{"compound": "ytterbium gold indium germanide Yb₃AuIn₃Ge₂", "space_group": "P6̄2m", "method": "r2SCAN", "germanium 4p density of states at the Fermi energy per eV per germanium atom": 0.13}
{"compound": "La-Co-In compound La₁₁Co₄In₉", "space_group": "P2/m", "method": "r2SCAN", "occupation n_5d per La atom": 2.3, "DOS-weighted average of E − EF over occupied La 5d states [eV]": -1.81, "occupation n_4f per La atom": 0.2, "DOS-weighted average of E − EF over occupied La 4f states [eV]": -1.11, "occupation n_3d per Co atom": 7.8, "DOS-weighted average of E − EF over occupied Co 3d states [eV]": -2.01}
{"compound": "C₁₆H₁₂F₄N₂", "space_group": "P2₁/c", "method": "r²SCAN+rVV10", "electron density-of-states effective mass [m_0]": 6.9, "Nc at room temperature [cm⁻³]": 4.5e+20, "CB1–CB2 separation [eV]": 0.00, "valence-band hole effective mass [m_0]": 2.8, "density-of-states mass md* for holes [m_0]": 11, "effective density of states at the valence band edge at room temperature [cm⁻³]": 9.3e+20}
{"compound": "CaZr2S4", "space_group": "Cmcm", "method": "r2SCAN", "ε″ (interband, 0.5 eV)": 33, "ε″ (interband, 0.75 eV)": 12, "ε″ (interband, 1 eV)": 5.6, "ε″ (interband, 1.25 eV)": 4.0, "ε″ (interband, 1.5 eV)": 3.2, "ε″ (interband, 2 eV)": 7.1}
{"compound": "aluminum selenide Al₇Se₁₀", "space_group": "R32", "method": "r²SCAN+rVV10", "ratio of bulk modulus to shear modulus": 1.34, "longitudinal sound velocity vL [km s⁻¹]": 3.81, "transverse elastic wave velocity vt [km s⁻¹]": 2.33, "Debye sound velocity vD [km s⁻¹]": 2.58, "ΘD [K]": 261, "minimum lattice thermal conductivity [W m-1 K-1]": 0.55}
{"compound": "Ca-Sc-Ru compound CaSc₃Ru₂", "space_group": "P4/mmm", "system": "99Ru nuclear gamma resonance (NGR) spectrum", "method": "r2SCAN", "chemical isomer shift of Ru relative to ruthenium metal [mm/s]": -0.08, "Ru quadrupole coupling constant [mm/s]": 0.24, "principal EFG component Vzz at the Ru site [×10²¹ V/m²]": 3.15, "quadrupole asymmetry parameter for ruthenium": 0.00}
{"compound": "Mg-Pd-Sn compound MgPd₄Sn", "space_group": "C2/m", "method": "r2SCAN", "NN Mg–Pd separation [Å]": 2.74, "NN Pd–Sn separation [Å]": 2.76}
{"compound": "VNi4Pd", "space_group": "F-43m", "method": "r2SCAN", "magnetization M [μB per atom]": 0.14}
{"compound": "RbGeTaSe5", "space_group": "P-1", "method": "r²SCAN+rVV10", "average volume per atom [Å³ per atom]": 27.9}
{"compound": "cesium tin selenide Cs₂Sn₂Se₃", "space_group": "P1̄", "method": "r²SCAN+rVV10", "formation energy from the elements [eV/atom]": -0.90}
{"compound": "iron nickel silicide Fe₅NiSi₂", "space_group": "P4̄m2", "method": "r2SCAN", "absorption cross section per particle volume (C_abs/V) for a small sphere immersed in water, 400 to 700 nm [μm²/μm³]": 16, "absorption cross section per particle volume (C_abs/V) for a small sphere immersed in water, 700 to 1350 nm [μm²/μm³]": 6.5}
{"compound": "lanthanum tin telluride La₅SnTe₄", "space_group": "I4/m", "method": "r²SCAN+rVV10", "elastic tensor component C16 [GPa]": 24.1}
{"compound": "Ti-Mn-Pt compound Ti₂MnPt₉", "space_group": "P4/mmm", "method": "r2SCAN", "shear modulus [GPa]": 105, "Young's modulus [GPa]": 276, "Poisson coefficient": 0.31, "mass per unit volume [g/cc]": 17.5, "bulk modulus B [GPa]": 244, "universal anisotropy index A^U": 0.31}
{"compound": "Ca-Ni-Pt compound Ca₂NiPt₂", "space_group": "Immm", "method": "r2SCAN", "CIELAB lightness L*": 75, "a*": 1, "CIELAB yellow-blue coordinate b*": 1, "C* (CIELAB color)": 1}
{"compound": "Nb-Co-Ru compound NbCo₂Ru", "space_group": "P4/mmm", "method": "r2SCAN", "absorption cross section per particle volume (C_abs/V) for a small sphere immersed in water, 400 to 700 nm [μm²/μm³]": 8.3, "absorption cross section per particle volume (C_abs/V) for a small sphere immersed in water, 700 to 1350 nm [μm²/μm³]": 3.4}
{"compound": "V6W5Mo", "space_group": "Immm", "method": "r2SCAN", "real part of the dielectric function at 633 nm": 1.4, "ε2 at 633 nm": 26}
{"compound": "Sc₂FeGeC", "space_group": "P4/mmm", "method": "r2SCAN", "magnetization M [μB per atom]": 0.00}
{"compound": "Y-Co-In compound Y₆CoIn₂", "space_group": "Imm2", "method": "r2SCAN", "plasma energy [eV]": 0.93, "vF,rms [×10⁵ m/s]": 1.46, "ρ0λ product [×10⁻¹⁶ Ω m²]": 92.4, "lowest free-carrier plasma energy [eV]": 0.80, "ωp,max [eV]": 1.03, "ρλ product along the best axis [×10⁻¹⁶ Ω m²]": 77.9}
{"compound": "hafnium zirconium iron arsenide HfZr₂Fe₄As₄", "space_group": "Pm", "method": "r2SCAN", "average volume per atom [Å³ per atom]": 16.8}
{"compound": "K₅AgO₂S", "space_group": "P4/mmm", "method": "r²SCAN+rVV10 shifted to the HSE06 gap", "real part of the refractive index at 589 nm with the electric field perpendicular to c": 1.77, "index of refraction for c-polarized light (589 nm)": 1.86}
{"compound": "potassium lead yttrium chloride KPbYCl₆", "space_group": "P3̄1c", "method": "r²SCAN shifted to the HSE06 gap + SOC", "direct optical absorption onset E_onset at 1 μm⁻¹ [eV]": 4.81, "calculated E_onset − Eg [eV]": 0.04, "direct optical absorption onset E_onset at 10 μm⁻¹ [eV]": 4.81, "direct absorption coefficient at 589 nm [per μm]": 0.00, "ideal solar cell efficiency for a 0.5 μm thick absorber with direct absorption only [%]": 0.0}
{"compound": "ordered Ba₀.₅Sr₀.₅AlSi", "space_group": "P3̄m1", "method": "r2SCAN", "product of resistivity and electron mean free path along the least favourable axis [×10⁻¹⁶ Ω m²]": 40.0}
{"compound": "P4ON6", "space_group": "Pc", "method": "r2SCAN", "electron density-of-states effective mass [m_0]": 2.4, "Nc at room temperature [cm⁻³]": 9.2e+19, "CB1–CB2 separation [eV]": 0.00, "valence-band hole effective mass [m_0]": 5.2, "density-of-states mass md* for holes [m_0]": 5.8, "effective density of states at the valence band edge at room temperature [cm⁻³]": 3.5e+20}
{"compound": "Rb2Mg3S4", "space_group": "Ibam", "method": "r²SCAN+rVV10 shifted to the HSE06 gap", "direct optical absorption onset E_onset at 1 μm⁻¹ [eV]": 4.48, "calculated E_onset − Eg [eV]": 0.18, "direct optical absorption onset E_onset at 10 μm⁻¹ [eV]": 5.21, "direct absorption coefficient at 589 nm [per μm]": 0.00, "ideal solar cell efficiency for a 0.5 μm thick absorber with direct absorption only [%]": 0.0}
{"compound": "Pd6Au3Te", "space_group": "P21/m", "method": "r2SCAN", "formation energy from the elements [eV/atom]": -0.17}
{"compound": "potassium lithium zirconium selenide KLiZrSe₃", "space_group": "P2₁/m", "method": "r²SCAN+rVV10", "formation energy from the elements [eV/atom]": -1.56}
{"compound": "Pa2Ru6P", "space_group": "Fm-3m", "method": "r2SCAN", "protactinium 6d density of states at the Fermi energy per eV per protactinium atom": 0.17, "protactinium 5f density of states at the Fermi energy per eV per protactinium atom": 0.30, "ruthenium 4d density of states at the Fermi energy per eV per ruthenium atom": 0.48, "phosphorus 3p density of states at the Fermi energy per eV per phosphorus atom": 0.11}
{"compound": "Sc-Zr-Rh compound Sc₂ZrRh", "space_group": "Imm2", "method": "r2SCAN", "NN Zr–Rh separation [Å]": 2.66, "NN Sc–Rh separation [Å]": 2.68}
{"compound": "La₂(CN₂)₃", "space_group": "R3̄c", "method": "r²SCAN shifted to the HSE06 gap", "long-wavelength limit of the optical refractive index n∞": 1.86, "ε∞": 3.46, "n at 589 nm": 1.91, "Δn(λ → ∞)": 0.492, "birefringence Δn at 589 nm": 0.550, "Abbe number": 22}
{"compound": "SbSF", "space_group": "Pnma", "method": "r²SCAN+rVV10", "VB1–VB2 splitting [eV]": 0.14}
{"compound": "Hf-Ti-Fe compound Hf₅TiFe₆", "space_group": "Immm", "method": "r2SCAN", "electronic DOS at the Fermi energy [per eV per atom]": 0.36}
{"compound": "yttrium iron silicide YFe₂Si₃", "space_group": "Cmcm", "method": "r2SCAN", "yttrium 4d density of states at the Fermi energy per eV per yttrium atom": 0.63, "iron 3d density of states at the Fermi energy per eV per iron atom": 0.77, "silicon 3p density of states at the Fermi energy per eV per silicon atom": 0.15}